First-principles data

We ran DFT-PBE on an isolated sheet of GeBi2Te4 (in-plane uniaxial ε = +1.6%, ⊥ shortest lattice translation, other dimensions kept constant) and found that its average nearest-neighbor distance is 3.052 Å, its vertical distance between the top and bottom atoms is 10.97 Å, its min. Ge–1NN distance is 3.029 Å and its maximum distance from Ge to its first-shell neighbors is 3.042 Å.
When the barium manganese antimonide BaMnSb2 (I4/mmm, #139) (+2.4% biaxial (001) strain at constant perpendicular cell length) is calculated with DFT-PBE (remark: not the ground state), the average nearest-neighbor distance is 3.113 Å.
When the hafnium ruthenium vanadium nitride Hf2Ru2VN5 (I4/mmm, #139) (in the Hf2Ti2VN5 lattice) is calculated with DFT-PBEsol, the average nearest-neighbor distance is 2.087 Å and the mean distance between the ruthenium site and the 6 closest atoms is 2.172 Å.
When an isolated sheet of hafnium zirconium tantalum selenide Hf2ZrTaSe8 (in-plane uniaxial ε = +1%, ⊥ shortest lattice translation, other dimensions kept constant) is calculated with DFT-PBEsol, the average nearest-neighbor distance is 2.624 Å, the vertical distance between the top and bottom atoms is 3.220 Å, the min. Ta–1NN distance is 2.593 Å and the maximum distance from Ta to its first-shell neighbors is 2.602 Å.
We ran DFT-PBEsol on alpha-bismuth (+1.5% biaxial (0001) strain at constant perpendicular cell length) and found that its average nearest-neighbor distance is 3.098 Å, its min. Bi–1NN distance is 3.098 Å and its maximum distance from Bi to its first-shell neighbors is 3.492 Å.
When the scandium gallium oxide ScGaO3 (C2/m, #12) (shear strain of +1.12% between the [001] and [010] directions) is calculated with DFT-PBEsol, the average nearest-neighbor distance is 1.888 Å, the min. Ga–1NN distance is 1.837 Å and the maximum distance from Ga to its first-shell neighbors is 1.866 Å.
We ran DFT-PBEsol on SnBaCO (P3m1, #156) (in the BaGeCO lattice) and found that its average nearest-neighbor distance is 2.152 Å and its mean distance between the tin site and the 4 closest atoms is 2.091 Å.
When CsPbI3 (Pm-3m) (on the lattice of CsPbBr3) is calculated with DFT-r2SCAN, the average nearest-neighbor distance is 3.219 Å and the mean distance between the iodine site and the 2 closest atoms is 2.972 Å.
We ran DFT-PBEsol on a sheet of SnWO3 and found that its average nearest-neighbor distance is 2.040 Å, its vertical distance between the top and bottom atoms is 5.075 Å, its length of lattice vector a is 4.864 Å and its mean distance between the tungsten site and the 6 closest atoms is 2.025 Å.
We ran DFT-r2SCAN on hcp Ir (P63/mmc) (+2% biaxial strain in the (0001) plane, other dimensions held) and found that its average nearest-neighbor distance is 2.739 Å, its min. Ir–1NN distance is 2.739 Å and its maximum distance from Ir to its first-shell neighbors is 2.790 Å.
When Fe3Co7 intermetallic (Amm2, #38) (+2% biaxial (001) strain at constant perpendicular cell length) is calculated with DFT-PBEsol, the average nearest-neighbor distance is 2.460 Å, the min. Fe–1NN distance is 2.471 Å and the maximum distance from Fe to its first-shell neighbors is 2.528 Å.
We ran DFT-PBE on CuAlSe2 (copper aluminium diselenide) (I-42d, #122) (in the CuAlS2 lattice) and found that its average nearest-neighbor distance is 2.303 Å and its mean distance between the selenium site and the 4 closest atoms is 2.306 Å.
We ran DFT-PBE on an isolated sheet of Au2HgSiS4 and found that its average nearest-neighbor distance is 2.255 Å, its vertical distance between the top and bottom atoms is 4.933 Å, its length of lattice vector a is 6.749 Å, its length of lattice vector b is 7.787 Å and its mean distance between the mercury site and the 6 closest atoms is 2.817 Å.
We ran DFT-PBE on ZrBa2Si2O8 (P4bm, #100) (+3% biaxial (001) strain at constant perpendicular cell length) and found that its average nearest-neighbor distance is 1.856 Å, its min. Si–1NN distance is 1.611 Å and its maximum distance from Si to its first-shell neighbors is 1.705 Å.
We ran DFT-PBEsol on the lanthanum silver tantalum oxide LaAgTa2O7 (I-4m2, #119) (uniaxial [110] strain of -3%, laterally clamped) and found that its average nearest-neighbor distance is 2.020 Å, its min. Ag–1NN distance is 2.271 Å and its maximum distance from Ag to its first-shell neighbors is 2.271 Å.
When the strontium scandium titanium oxide SrSc2TiO6 (R32, #155) (in the BaSc2TiO6 lattice) is calculated with DFT-r2SCAN, the average nearest-neighbor distance is 1.978 Å and the mean distance between the strontium site and the 3 closest atoms is 2.384 Å.
When SnSi3Ge4 (I-42m, #121) (shear strain of +3.6% between the [001] and [110] directions) is calculated with DFT-PBEsol, the average nearest-neighbor distance is 2.417 Å, the min. Sn–1NN distance is 2.589 Å and the maximum distance from Sn to its first-shell neighbors is 2.622 Å.
When SnGe2SiO8 (Immm) (+4.5% uniaxial strain along [001], other dimensions held) is calculated with DFT-PBEsol, the average nearest-neighbor distance is 1.859 Å, the min. Si–1NN distance is 1.757 Å and the maximum distance from Si to its first-shell neighbors is 2.091 Å.
We ran DFT-PBEsol on the silver aluminum platinum oxide AgAlPt3O8 (R3m, #160) (+2% biaxial (0001) strain at constant perpendicular cell length) and found that its average nearest-neighbor distance is 2.017 Å, its min. Al–1NN distance is 1.973 Å and its maximum distance from Al to its first-shell neighbors is 2.207 Å.
We ran DFT-PBE on ZnTiPt2 intermetallic (Fm-3m, #225) (in the LiTiPt2 lattice) and found that its average nearest-neighbor distance is 2.666 Å and its mean distance between the zinc site and the 8 closest atoms is 2.666 Å.
When ThGa2 intermetallic (P6/mmm, #191) (+1.5% biaxial (0001) strain at constant perpendicular cell length) is calculated with DFT-PBEsol, the average nearest-neighbor distance is 2.729 Å, the min. Ga–1NN distance is 2.473 Å and the maximum distance from Ga to its first-shell neighbors is 2.473 Å.
When a sheet of SnGeRhVS6 is calculated with DFT-PBE, the average nearest-neighbor distance is 2.353 Å, the vertical distance between the top and bottom atoms is 3.793 Å, the length of lattice vector a is 6.230 Å and the mean distance between the sulfur site and the 3 closest atoms is 2.419 Å.
When the vanadium iridium nickel silicide V2IrNiSi2 (R3m, #160) (in the V2CoNiSi2 lattice) is calculated with DFT-PBEsol, the average nearest-neighbor distance is 2.283 Å and the mean distance between the iridium site and the 8 closest atoms is 2.378 Å.
When the barium titanium zirconium oxide Ba2TiZrO6 (P4/mmm, #123) (in the Ba2HfZrO6 lattice) is calculated with DFT-PBEsol, the average nearest-neighbor distance is 2.209 Å and the mean distance between the titanium site and the 6 closest atoms is 2.047 Å.
We ran DFT-PBE on the yttrium aluminum nitride YAl3N4 (R-3m, #166) (in the YSc3N4 lattice) and found that its average nearest-neighbor distance is 2.283 Å and its mean distance between the aluminum site and the 6 closest atoms is 2.266 Å.
When an isolated sheet of NiPO3 (in the TiPO3 lattice) is calculated with DFT-PBEsol, the average nearest-neighbor distance is 1.676 Å, the vertical distance between the top and bottom atoms is 2.655 Å and the mean distance between the nickel site and the 6 closest atoms is 2.130 Å.
We ran DFT-PBEsol on NiCo3GeSi3 (R3, #146) (shear strain of +1.5% between the [11-20] and [1-100] directions) and found that its average nearest-neighbor distance is 2.314 Å, its min. Co–1NN distance is 2.290 Å and its maximum distance from Co to its first-shell neighbors is 2.787 Å.
When YB2 (yttrium diboride) (P6/mmm, #191) (in the MgB2 lattice) is calculated with DFT-PBE, the average nearest-neighbor distance is 2.016 Å and the mean distance between the yttrium site and the 12 closest atoms is 2.501 Å.
When the strontium calcium titanium oxide Sr2CaTi3O9 (Cmmm, #65) (uniaxial [010] strain of +2%, laterally clamped) is calculated with DFT (LDA), the average nearest-neighbor distance is 2.089 Å, the min. Ca–1NN distance is 2.718 Å and the maximum distance from Ca to its first-shell neighbors is 2.738 Å.
We ran DFT-PBEsol on PdCu4Al4Sn (Cm) (+1.5% biaxial strain in the (001) plane, other dimensions held) and found that its average nearest-neighbor distance is 2.507 Å, its min. Al–1NN distance is 2.417 Å and its maximum distance from Al to its first-shell neighbors is 3.184 Å.
We ran DFT-PBEsol on an isolated sheet of GaS (gallium(II) sulfide) (both in-plane lattice constants changed by -3%) (remark: doubtful) and found that its average nearest-neighbor distance is 2.303 Å and its min. Ga–1NN distance is 2.303 Å.
We ran DFT (LDA) on GeSi2N4 (P2_1/m, #11) (+2% biaxial (001) strain at constant perpendicular cell length) and found that its average nearest-neighbor distance is 1.755 Å, its min. Si–1NN distance is 1.735 Å and its maximum distance from Si to its first-shell neighbors is 1.770 Å.